DFT results

* hydroxylated m-HfO2(-111) (2.3 terminal OH, 2.3 bridging OH and 2.3 H2O per nm²), reaction O-H* + SiH2(NEt2)2 → O-SiH2(NEt2)* + HNEt2 (first ligand exchange), 1.31 nm² surface cell: RPBE//r²SCAN+rVV10 (remark: r2SCAN+rVV10 missed its lab check on barriers; a lower path may exist; other bonds change too) E_a from the adsorbed state 1.52 eV, ΔE‡ measured from the infinitely separated reactants 2.09 eV, reverse reaction barrier, largest minimum-to-saddle-point rise 1.65 eV, overall activation energy, largest rise from any state to a later one, with desorption included 2.09 eV
* low-cristobalite SiO2(101) with 4.9 single silanol groups per square nanometre, reaction O-Ni(dmamp)* + H2O → O-Ni(OH)* + Hdmamp (co-reactant's ligand exchange; following O-H* + Ni(dmamp)2 → O-Ni(dmamp)* + Hdmamp; the grafted Ni is bonded to one O and one OH of the surface; dmamp = 1-dimethylamino-2-methyl-2-propoxo), 1.63 nm² surface cell: RPBE//r²SCAN+rVV10 (remark: r2SCAN+rVV10 missed its lab check on barriers; a lower path may exist; a spin crossing wasn't calculated; the reference surface isn't in its lowest form; the reference surface relaxed to a lower form) E_a from the adsorbed state 0.48 eV, reverse reaction barrier relative to the adsorbed product state 0.06 eV, overall activation energy, largest rise from any state to a later one, with desorption included 0.89 eV
* bare β-Si3N4(0001), reaction SiH(NMe2)3 → SiH(NMe2)2* + NMe2* (dissociative adsorption), 1.50 nm² supercell: r²SCAN+rVV10 (remark: this method missed its lab check on barriers; a higher saddle may lie on the way) activation energy E_a measured from the adsorbed state 1.26 eV, energy of the activated complex with the isolated reactants taken as zero -2.70 eV, barrier ΔE‡ to the back reaction 0.03 eV
* clean β2(2×4) reconstruction of InAs(001), reaction Sb(CH3)3(g) → Sb(CH3)2* + CH3* (dissociative adsorption) at the two atoms of one dimer (bare As and bare As), one of the top dimers, in-plane cell area 2.96 nm²: HSE06-D3(BJ)//r²SCAN+rVV10 (remark: r2SCAN+rVV10 missed its lab check on barriers; a higher saddle may lie on the way; the adsorbed state is at another site; the saddle covers only part of the step) E_a from the adsorbed state 2.80 eV
* hydroxylated TiO2 (anatase) (001), 4.7 terminal OH/nm^2, reaction O-H* + O-Ti(C5Me5)(OMe)2* → (O)2Ti(C5Me5)(OMe)* + MeOH (later ligand exchange; following O-H* + Ti(C5Me5)(OMe)3 → O-Ti(C5Me5)(OMe)2* + MeOH; the grafted Ti is bonded to one O of the surface), 1.28 nm² surface cell: r²SCAN+rVV10 (remark: this method missed its lab check on barriers; a lower path may exist) activation energy 0.45 eV, reverse reaction barrier relative to the adsorbed product state 0.35 eV, overall activation energy, largest rise from any state to a later one, with desorption included 0.59 eV
* amorphous ZrO2 network, reaction Zr-O + H2S → Zr-SH + H-O of one molecule with one Zr-O bond, bond with min. E_TS among those tested: PBE0-D3(BJ) on r²SCAN+rVV10 geometries (remark: barely checked against measurements; a learned potential made the glass; probably about 0.2 eV too low, to judge by coupled cluster on molecules; the search is unsure in glasses with a metal; the molecule may have easier ways to react; the attacked bond doesn't fully break; includes the molecule's move from another atom, where it may react more easily) activation barrier ΔE‡ referenced to the molecule's most stable precursor state at the bond 0.24 eV
* RuAl(110) with 4.0 Cl per nm² on its terrace, etch step *RuCl + *Cl → RuCl2(g) (the Ru is an adatom, and takes Cl from the terrace), 1.00 nm² cell: r²SCAN+rVV10 (remark: not checked against measurements; its electronic state is in doubt; r2SCAN+rVV10's magnetism here may be an artefact) activation energy 0.74 eV
* Si2N2O (amorphous, surface groups per nm²: 1.7 NH2, 3.4 OH, 3.4 NH), etch step (*NH)2(*O)Si(OH) + HF(g) + HF(g) → (*NH)2SiF(OH) + *OH + HF(g) (HF breaking the Si-O back bond, with a second HF as the proton's relay), attack on the 1.66 Å bond of the Si with pre-reaction bonds to O (1.62, 1.66 Å) and N (1.70, 1.73 Å), in a cell of 1.18 nm²: RPBE//r²SCAN+rVV10 (remark: r2SCAN+rVV10 missed its lab check on barriers; a higher saddle may lie on the way; a lower path may exist; its edge-sharing tetrahedra may be unusually reactive; one patch of a glass that a learned potential made; one site of one small amorphous model; the surface is metastable, as it has a lower form) E_a (from the adsorbed state) 2.99 eV, transition-state energy minus the sum of the isolated reactant energies 1.86 eV, activation energy of the reverse reaction starting from the adsorbed products 2.47 eV
* (OH + H)/Si0.5Ge0.5(100) (one Si–OH and one Ge–H per dimer, alternate sides of the row), etch step (*Ge)2(*GeH)Si(OH) + HF(g) + H2O(g) → (*Ge)2SiF(OH) + *GeH2 + H2O(g) (HF breaking the Si-Ge dimer bond, with H2O as the proton's relay), reacting Si: initial d(Si-O) = 1.66 Å, d(Si-Ge) = 2.39, 2.39, 2.46 Å, 2.46 Å bond broken, 1.22 nm² supercell: RPBE//r²SCAN+rVV10 (remark: r2SCAN+rVV10 missed its lab check on barriers; one random arrangement of the alloy) E_a (from the adsorbed state) 1.19 eV, transition-state energy minus the sum of the isolated reactant energies 0.55 eV, reverse activation energy from an intermediate 1.63 eV, overall activation energy (maximum energy rise from any state to any later state, desorption included) 1.19 eV
* LaF3(0001) surface, ligand transfer F* + Al(CH3)3 → CH3* + AlF(CH3)2, which hands CH3 to a top La atom (originally bonded to 9 F; already with 1 CH3 in place of as many F), 1.33 nm² surface cell: ωB97M-V//r²SCAN+rVV10 (remark: r2SCAN+rVV10 missed its lab check on barriers; a higher saddle may lie on the way; a lower path may exist) E_a from the adsorbed state 1.69 eV, relative energy of the transition state, with the separated reactants as zero 0.17 eV, activation energy of the reverse reaction, measured from the adsorbed products 0.34 eV
* amorphous GeSe2 network, reaction Ge-Se + HF → Ge-F + H-Se of one molecule with one Ge-Se bond, bond with min. E_TS among those tested: rev-vdW-DF2 on r²SCAN+rVV10 geometries (remark: barely checked against measurements; a learned potential made the glass; probably about 0.2 eV too low, to judge by coupled cluster on molecules) activation barrier ΔE‡ referenced to the molecule's most stable precursor state at the bond 0.41 eV
* OH/H-terminated Ge(100)-(2×1) (one of each per dimer, all OH on one side of the row), etch step (*Ge)2(*GeH)Ge(OH) + HCl(g) → (*Ge)(*GeH)GeCl(OH) + *GeH (HCl breaking the Ge-Ge back bond), at the Ge whose 2.45 Å bond ruptures, initially bound to O at 1.80 Å and to Ge at 2.44, 2.45 and 2.52 Å, lateral cell area 1.28 nm²: HSE06-D3(BJ)//r²SCAN+rVV10 (remark: r2SCAN+rVV10 missed its lab check on barriers; a higher saddle may lie on the way; a lower path may exist; a proton is already shared or passed in the adsorbed state; the saddle covers only a later part of the step) E_a (from the adsorbed state) 2.36 eV
* pristine Pd(111) surface, reaction H2 → H* + H* (dissociative adsorption), 1.05 nm² surface cell: r²SCAN+rVV10 (remark: this method missed its lab check on barriers; r2SCAN+rVV10's magnetism here may be an artefact) E_a from the adsorbed state 0.04 eV, ΔE‡ measured from the infinitely separated reactants -0.32 eV, ΔE‡_rev 0.89 eV, overall activation energy, largest rise from any state to a later one 0.04 eV
* pristine Ta(110) surface, reaction BCl3 → BCl2* + Cl* (dissociative adsorption), 1.23 nm² surface cell: r²SCAN+rVV10 (remark: this method missed its lab check on barriers) E_a from the adsorbed state 0.05 eV, ΔE‡ measured from the infinitely separated reactants -2.51 eV, ΔE‡_rev 1.43 eV
* hydrogen-terminated Ge(001)-2×1 surface, reaction SiHCl3(g) + H* → SiHCl2* + HCl(g) (exchange with a surface group; the molecule's Si atom gives one of its own H atoms to the leaving group, and takes the surface's) at a surface Sn atom next to Ge, 2.56 nm² surface cell: rev-vdW-DF2//r²SCAN+rVV10 (remark: not checked against measurements) activation barrier relative to an intermediate 1.60 eV, ΔE‡ measured from the infinitely separated reactants 1.24 eV, reverse reaction barrier relative to the adsorbed product state 1.04 eV, overall activation energy, largest rise from any state to a later one, with desorption included 1.60 eV
* Si(100)-2×1 surface with one NH2 and one H per dimer and all NH2 groups aligned on one side of the row, reaction N-H* + SiH2(NEt2)2 → N-SiH2(NEt2)* + HNEt2 (first ligand exchange), 1.18 nm² supercell: RPBE//r²SCAN+rVV10 (remark: r2SCAN+rVV10 missed its lab check on barriers; a higher saddle may lie on the way; crowded by its periodic images) activation energy E_a measured from the adsorbed state 1.36 eV, energy of the activated complex with the isolated reactants taken as zero 1.73 eV, overall activation energy (maximum energy increase from any state to any later state, including desorption) 1.73 eV
* amorphous WO3, reaction W-O + H2 → W-H + H-O of one molecule with one W-O bond, at the bond with the lowest transition state found: r²SCAN+rVV10 (remark: barely checked against measurements; a learned potential made the glass; its cells are open ones, with large voids; probably about 0.2 eV too low, to judge by coupled cluster on molecules; the search is unsure in glasses with a metal; reducing the cations instead may be far more favourable; the attacked bond doesn't fully break) activation barrier ΔE‡ referenced to the molecule's most stable precursor state at the bond 1.42 eV
* OH-covered bixbyite Y2O3(111), bridging OH site density 3.1 per nm², reaction O-H* + Y(MeCp)3 → O-Y(MeCp)2* + MeCpH (first ligand exchange), 1.94 nm² surface cell: r²SCAN+rVV10 (remark: this method missed its lab check on barriers; a higher saddle may lie on the way) E_a from the adsorbed state 1.11 eV, ΔE‡ measured from the infinitely separated reactants -0.52 eV, reverse reaction barrier relative to the adsorbed product state 0.58 eV
* amorphous Al2O3 (7.2 F nm⁻²), ligand transfer F* + Al(C2H5)3 → C2H5* + AlF(C2H5)2, which hands C2H5 to a top Al atom (originally bonded to 2 O and 2 F), 1.11 nm² surface cell: rev-vdW-DF2//r²SCAN+rVV10 (remark: r2SCAN+rVV10 missed its lab check on barriers; a higher saddle may lie on the way; one patch of a glass that a learned potential made; the surface is metastable, as it has a lower form) E_a from the adsorbed state 0.65 eV, relative energy of the transition state, with the separated reactants as zero -0.98 eV, activation energy of the reverse reaction, measured from the adsorbed products 0.19 eV
* clean InN(10-10), reaction AlCl3(g) → AlCl2* + Cl* (dissociative adsorption; AlCl2 goes to the N atom and Cl to the In atom) at two bonded surface atoms (bare In and bare N), 1.61 nm² cell: r²SCAN+rVV10 (remark: this method missed its lab check on barriers; the saddle may be that of another motion) E_a from the adsorbed state 0.53 eV, ΔE‡ measured from the infinitely separated reactants -3.29 eV, ΔE‡_rev 0.90 eV
* NH2/H-terminated AlN(10-10) (one NH2 per surface Al, one H per surface N), reaction N-AlH2(NMe3)* + NH3 → N-AlH(NH2)(NMe3)* + H2 (co-reactant's ligand exchange; following N-H* + AlH3(NMe3) → N-AlH2(NMe3)* + H2; the grafted Al is bonded to one N and two NH2 of the surface), 0.93 nm² supercell: r²SCAN+rVV10 (remark: this method missed its lab check on barriers) activation energy E_a measured from the adsorbed state 0.77 eV, energy of the activated complex with the isolated reactants taken as zero 0.29 eV, reverse barrier height measured from the adsorbed product state 1.06 eV, overall activation energy (maximum energy increase from any state to any later state, including desorption) 0.77 eV
* diamond(111), with one H on each top C atom, reaction C-H* + ZnEt2 → C-ZnEt* + C2H6 (ligand exchange on a hydrogen-ended surface), 0.88 nm² cell: r²SCAN+rVV10 (remark: not checked against measurements) E_a from the adsorbed state 2.62 eV, ΔE‡ measured from the infinitely separated reactants 2.15 eV, reverse reaction barrier relative to the adsorbed product state 2.63 eV, overall activation energy, largest rise from any state to a later one, with desorption included 2.62 eV
* amorphous silicon nitride with excess silicon and 13 at.% incorporated H (SiN:H, simulated as Si52N56H16), reaction Si-N + HBr → Si-Br + H-N of one molecule with one Si-N bond, at one 1.78 Å bond selected for its low-energy transition state, attacked Si coordinated to 3 N and 1 Si, leaving N to 3 Si at 103° and 113° to that bond: rev-vdW-DF2 on r²SCAN+rVV10 geometries (remark: barely checked against measurements; the glass is a bond-switching model; probably about 0.2 eV too low, to judge by coupled cluster on molecules; next to no barrier is left with zero-point energy; the attacked bond doesn't fully break) activation barrier ΔE‡ referenced to the molecule's most stable precursor state at the bond 0.05 eV
* clean InP(111)A-2×2, reaction Zn(CH3)2(g) → ZnCH3* + CH3* (dissociative adsorption; ZnCH3 goes to the P atom and CH3 to the In atom) at two bonded surface atoms (bare In and bare P), 1.80 nm² cell: rev-vdW-DF2//r²SCAN+rVV10 (remark: r2SCAN+rVV10 missed its lab check on barriers) E_a from the adsorbed state 0.19 eV, ΔE‡ measured from the infinitely separated reactants -0.20 eV, ΔE‡_rev 1.25 eV, overall activation energy, largest rise from any state to a later one 0.19 eV